First-principles data

Q: What does scalar-relativistic Hartree-Fock give for the isolated neutral Na–Sb diatomic system (lowest state found, E(AB) − E(A) − E(B)) (remark: not checked against measurements)?
A: The interaction energy (0.5 Å apart) is 1087.4 eV, the interaction energy (0.6 Å apart) is 626.7 eV, the interaction energy (0.7 Å apart) is 389.3 eV, the interaction energy (0.8 Å apart) is 252.5 eV, the interaction energy (0.9 Å apart) is 159.8 eV and the interaction energy (1 Å apart) is 101.0 eV.

Q: What does scalar-relativistic MP2 give for an isolated pair of neutral Kr and Au atoms (lowest electronic state found, relative to the separate atoms) (remark: not checked against measurements)?
A: The interaction energy (1.8 Å apart) is 7.314 eV, the interaction energy (2 Å apart) is 3.025 eV, the interaction energy (2.2 Å apart) is 1.265 eV, the interaction energy (2.4 Å apart) is 0.547 eV, the interaction energy (2.6 Å apart) is 0.237 eV and the interaction energy (2.8 Å apart) is 0.088 eV.

Task: estimate the scalar-relativistic LDA result for the isolated neutral Ir–Tl diatomic system (lowest state found, E(AB) − E(A) − E(B)) (remark: not checked against measurements; lacks spin-orbit coupling, which matters here).
Answer: interaction energy (1.2 Å apart) 145.1 eV, interaction energy (1.3 Å apart) 92.79 eV, interaction energy (1.4 Å apart) 58.88 eV, interaction energy (1.5 Å apart) 36.81 eV, interaction energy (1.6 Å apart) 22.43 eV and interaction energy (1.8 Å apart) 7.073 eV

Q: What does scalar-relativistic PBE0 give for an isolated pair of neutral Si and Ta atoms (lowest electronic state found, relative to the separate atoms) (remark: not checked against measurements; lacks spin-orbit coupling, which matters here)?
A: The interaction energy (0.9 Å apart) is 184.7 eV, the interaction energy (1 Å apart) is 117.4 eV, the interaction energy (1.1 Å apart) is 74.12 eV, the interaction energy (1.2 Å apart) is 46.95 eV, the interaction energy (1.3 Å apart) is 29.92 eV and the interaction energy (1.4 Å apart) is 19.07 eV.

Q: What does scalar-relativistic Hartree-Fock give for the isolated neutral Mo–I diatomic system (lowest state found, E(AB) − E(A) − E(B)) (remark: not checked against measurements)?
A: The interaction energy (2.4 Å apart) is -0.975 eV.

Task: estimate the scalar-relativistic r2SCAN result for the isolated neutral V–In diatomic system (lowest state found, E(AB) − E(A) − E(B)) (remark: not checked against measurements; r2SCAN's free V atom has a configuration that isn't the lowest in CCSD(T)).
Answer: interaction energy (1 Å apart) 149.1 eV, interaction energy (1.1 Å apart) 100.2 eV, interaction energy (1.2 Å apart) 67.43 eV, interaction energy (1.3 Å apart) 44.81 eV, interaction energy (1.4 Å apart) 29.77 eV and interaction energy (1.5 Å apart) 19.82 eV

Task: estimate the scalar-relativistic CCSD(T) result for the isolated neutral Te–Ta diatomic system (lowest state found, E(AB) − E(A) − E(B)) (remark: not checked against measurements; lacks spin-orbit coupling, which matters here).
Answer: interaction energy (1.1 Å apart) 192.8 eV, interaction energy (1.2 Å apart) 127.4 eV, interaction energy (1.3 Å apart) 84.46 eV, interaction energy (1.4 Å apart) 56.55 eV, interaction energy (1.5 Å apart) 36.93 eV and interaction energy (1.6 Å apart) 23.60 eV

Task: estimate the scalar-relativistic LDA result for an isolated pair of neutral Be and Zr atoms (lowest electronic state found, relative to the separate atoms) (remark: not checked against measurements).
Answer: interaction energy (0.1 Å apart) 10957.0 eV, interaction energy (0.125 Å apart) 7558.5 eV, interaction energy (0.15 Å apart) 5459.9 eV, interaction energy (0.2 Å apart) 3169.1 eV, interaction energy (0.25 Å apart) 2050.6 eV and interaction energy (0.3 Å apart) 1411.3 eV

Q: What does scalar-relativistic r2SCAN give for the isolated neutral K–Fe diatomic system (lowest state found, E(AB) − E(A) − E(B)) (remark: not checked against measurements)?
A: The interaction energy (1.8 Å apart) is 2.181 eV, the interaction energy (2 Å apart) is 0.807 eV, the interaction energy (2.2 Å apart) is 0.042 eV and the interaction energy (2.4 Å apart) is -0.413 eV.

Task: estimate the scalar-relativistic MP2 result for the isolated neutral Sc–Co diatomic system (lowest state found, E(AB) − E(A) − E(B)) (remark: not checked against measurements).
Answer: interaction energy (0.5 Å apart) 1046.5 eV, interaction energy (0.6 Å apart) 534.1 eV, interaction energy (0.7 Å apart) 282.3 eV, interaction energy (0.8 Å apart) 156.4 eV, interaction energy (0.9 Å apart) 89.06 eV and interaction energy (1 Å apart) 49.82 eV

Task: estimate the scalar-relativistic ωB97M-V result for the isolated neutral Ar–Pb diatomic system (lowest state found, E(AB) − E(A) − E(B)) (remark: not checked against measurements).
Answer: interaction energy (0.7 Å apart) 713.1 eV, interaction energy (0.8 Å apart) 435.7 eV and interaction energy (0.9 Å apart) 277.1 eV

Q: What does scalar-relativistic r2SCAN give for an isolated pair of neutral Fe and Xe atoms (lowest electronic state found, relative to the separate atoms) (remark: not checked against measurements)?
A: The interaction energy (2.2 Å apart) is 1.321 eV, the interaction energy (2.4 Å apart) is 0.591 eV, the interaction energy (2.6 Å apart) is 0.271 eV, the interaction energy (2.8 Å apart) is 0.125 eV, the interaction energy (3 Å apart) is 0.053 eV and the interaction energy (3.25 Å apart) is 0.010 eV.

Task: estimate the scalar-relativistic LDA result for the isolated neutral Se–Ir diatomic system (lowest state found, E(AB) − E(A) − E(B)) (remark: not checked against measurements; lacks spin-orbit coupling, which matters here).
Answer: interaction energy (1.1 Å apart) 123.9 eV, interaction energy (1.2 Å apart) 74.68 eV, interaction energy (1.3 Å apart) 43.96 eV, interaction energy (1.4 Å apart) 24.59 eV, interaction energy (1.5 Å apart) 12.34 eV and interaction energy (1.6 Å apart) 4.631 eV

Q: What does scalar-relativistic PBE0 give for the isolated neutral Mg–Ba diatomic system (lowest state found, E(AB) − E(A) − E(B)) (remark: not checked against measurements)?
A: The interaction energy (3 Å apart) is 0.495 eV, the interaction energy (3.25 Å apart) is 0.293 eV and the interaction energy (3.5 Å apart) is 0.040 eV.

Q: What does scalar-relativistic CCSD(T) give for the isolated neutral C–Cu diatomic system (lowest state found, E(AB) − E(A) − E(B)) (remark: not checked against measurements)?
A: The interaction energy (0.9 Å apart) is 34.30 eV, the interaction energy (1 Å apart) is 20.13 eV, the interaction energy (1.1 Å apart) is 11.32 eV, the interaction energy (1.2 Å apart) is 5.732 eV, the interaction energy (1.3 Å apart) is 2.229 eV and the interaction energy (1.4 Å apart) is 0.108 eV.

Task: estimate the scalar-relativistic CCSD(T) result for the isolated neutral Ne–Ti diatomic system (lowest state found, E(AB) − E(A) − E(B)) (remark: not checked against measurements).
Answer: interaction energy (0.4 Å apart) 985.0 eV, interaction energy (0.45 Å apart) 714.4 eV, interaction energy (0.5 Å apart) 516.5 eV, interaction energy (0.6 Å apart) 282.1 eV, interaction energy (0.7 Å apart) 165.7 eV and interaction energy (0.8 Å apart) 104.5 eV

Task: estimate the scalar-relativistic ωB97M-V result for the isolated neutral La–Pt diatomic system (lowest state found, E(AB) − E(A) − E(B)) (remark: not checked against measurements; lacks spin-orbit coupling, which matters here).
Answer: interaction energy (2 Å apart) -3.520 eV and interaction energy (2.2 Å apart) -5.061 eV

Q: What does scalar-relativistic ωB97M-V give for the isolated neutral K–Co diatomic system (lowest state found, E(AB) − E(A) − E(B)) (remark: not checked against measurements)?
A: The interaction energy (0.5 Å apart) is 982.8 eV, the interaction energy (0.6 Å apart) is 531.1 eV, the interaction energy (0.7 Å apart) is 288.4 eV, the interaction energy (0.8 Å apart) is 165.5 eV, the interaction energy (0.9 Å apart) is 100.1 eV and the interaction energy (1 Å apart) is 62.87 eV.

Q: What does scalar-relativistic ωB97M-V give for an isolated pair of neutral Ne and I atoms (lowest electronic state found, relative to the separate atoms) (remark: not checked against measurements)?
A: The interaction energy (1.8 Å apart) is 4.308 eV, the interaction energy (2 Å apart) is 2.152 eV, the interaction energy (2.2 Å apart) is 1.047 eV, the interaction energy (2.4 Å apart) is 0.491 eV, the interaction energy (2.6 Å apart) is 0.216 eV and the interaction energy (2.8 Å apart) is 0.085 eV.

Q: What does scalar-relativistic LDA give for the isolated neutral Si–In diatomic system (lowest state found, E(AB) − E(A) − E(B)) (remark: not checked against measurements)?
A: The interaction energy (0.25 Å apart) is 7402.3 eV, the interaction energy (0.3 Å apart) is 4917.2 eV, the interaction energy (0.35 Å apart) is 3421.0 eV, the interaction energy (0.4 Å apart) is 2408.2 eV, the interaction energy (0.45 Å apart) is 1730.0 eV and the interaction energy (0.5 Å apart) is 1273.6 eV.

Task: estimate the scalar-relativistic MP2 result for the isolated neutral Sn–W diatomic system (lowest state found, E(AB) − E(A) − E(B)) (remark: not checked against measurements; lacks spin-orbit coupling, which matters here).
Answer: interaction energy (1.8 Å apart) 8.023 eV, interaction energy (2 Å apart) 2.170 eV, interaction energy (2.2 Å apart) -1.155 eV and interaction energy (2.4 Å apart) -1.643 eV

Q: What does scalar-relativistic LDA give for an isolated pair of neutral Na and Re atoms (lowest electronic state found, relative to the separate atoms) (remark: not checked against measurements)?
A: The interaction energy (0.25 Å apart) is 7852.1 eV, the interaction energy (0.3 Å apart) is 5002.3 eV, the interaction energy (0.35 Å apart) is 3329.7 eV, the interaction energy (0.4 Å apart) is 2309.8 eV, the interaction energy (0.45 Å apart) is 1650.2 eV and the interaction energy (0.5 Å apart) is 1198.4 eV.

Q: What does scalar-relativistic MP2 give for the isolated neutral V–Fe diatomic system (lowest state found, E(AB) − E(A) − E(B)) (remark: not checked against measurements; far from CCSD(T), as second order isn't enough)?
A: The interaction energy (1 Å apart) is 42.61 eV, the interaction energy (1.1 Å apart) is 17.94 eV and the interaction energy (1.2 Å apart) is 3.119 eV.

Q: What does scalar-relativistic PBE0 give for the isolated neutral Al–Xe diatomic system (lowest state found, E(AB) − E(A) − E(B)) (remark: not checked against measurements)?
A: The interaction energy (2 Å apart) is 4.749 eV, the interaction energy (2.2 Å apart) is 2.444 eV, the interaction energy (2.4 Å apart) is 1.246 eV, the interaction energy (2.6 Å apart) is 0.614 eV, the interaction energy (2.8 Å apart) is 0.280 eV and the interaction energy (3 Å apart) is 0.106 eV.

Q: What does scalar-relativistic MP2 give for an isolated pair of neutral P and Pb atoms (lowest electronic state found, relative to the separate atoms) (remark: not checked against measurements; lacks spin-orbit coupling, which matters here)?
A: The interaction energy (1.6 Å apart) is 9.685 eV, the interaction energy (1.8 Å apart) is 2.044 eV, the interaction energy (2 Å apart) is -1.145 eV and the interaction energy (2.2 Å apart) is -2.176 eV.

Task: estimate the scalar-relativistic MP2 result for the isolated neutral H–Mg diatomic system (lowest state found, E(AB) − E(A) − E(B)) (remark: not checked against measurements).
Answer: interaction energy (0.25 Å apart) 199.6 eV, interaction energy (0.3 Å apart) 135.0 eV, interaction energy (0.35 Å apart) 96.04 eV, interaction energy (0.4 Å apart) 71.45 eV, interaction energy (0.45 Å apart) 55.20 eV and interaction energy (0.5 Å apart) 43.92 eV

Q: What does scalar-relativistic LDA give for the isolated neutral C–Fe diatomic system (lowest state found, E(AB) − E(A) − E(B)) (remark: not checked against measurements)?
A: The interaction energy (1.4 Å apart) is -5.930 eV.

Q: What does scalar-relativistic r2SCAN give for the isolated neutral Mn–Kr diatomic system (lowest state found, E(AB) − E(A) − E(B)) (remark: not checked against measurements)?
A: The interaction energy (0.6 Å apart) is 844.2 eV, the interaction energy (0.7 Å apart) is 503.4 eV, the interaction energy (0.8 Å apart) is 305.5 eV, the interaction energy (0.9 Å apart) is 187.4 eV, the interaction energy (1 Å apart) is 118.9 eV and the interaction energy (1.1 Å apart) is 77.28 eV.

Task: estimate the scalar-relativistic MP2 result for the isolated neutral Rh–Lu diatomic system (lowest state found, E(AB) − E(A) − E(B)) (remark: not checked against measurements).
Answer: interaction energy (0.5 Å apart) 3543.1 eV

Task: estimate the scalar-relativistic LDA result for an isolated pair of neutral Zr and Cd atoms (lowest electronic state found, relative to the separate atoms) (remark: not checked against measurements).
Answer: interaction energy (0.7 Å apart) 947.2 eV, interaction energy (0.8 Å apart) 561.4 eV, interaction energy (0.9 Å apart) 338.8 eV, interaction energy (1 Å apart) 211.5 eV, interaction energy (1.1 Å apart) 136.0 eV and interaction energy (1.2 Å apart) 89.35 eV

Q: What does scalar-relativistic PBE0 give for an isolated pair of neutral Sn and Ta atoms (lowest electronic state found, relative to the separate atoms) (remark: not checked against measurements)?
A: The interaction energy (0.4 Å apart) is 8070.3 eV, the interaction energy (0.45 Å apart) is 5558.0 eV, the interaction energy (0.5 Å apart) is 3942.2 eV, the interaction energy (0.6 Å apart) is 2139.6 eV, the interaction energy (0.7 Å apart) is 1224.1 eV and the interaction energy (0.8 Å apart) is 718.9 eV.

Q: What does scalar-relativistic ωB97M-V give for an isolated pair of neutral Fe and In atoms (lowest electronic state found, relative to the separate atoms) (remark: not checked against measurements)?
A: The interaction energy (1.3 Å apart) is 43.44 eV, the interaction energy (1.4 Å apart) is 28.34 eV, the interaction energy (1.5 Å apart) is 18.59 eV, the interaction energy (1.6 Å apart) is 12.10 eV, the interaction energy (1.8 Å apart) is 4.763 eV and the interaction energy (2 Å apart) is 1.331 eV.